TiMo3CN3 (space group P3m1), W substituting for Mo (site 1 of 3), 16.7% W by DFT-PBEsol => DOS near EF (about ±0.4 eV) 0.493 states/eV per atom
CaIn (space group I4/mmm) by vdW-DF-cx => DOS near EF (about ±0.4 eV) 0.445 states/eV per atom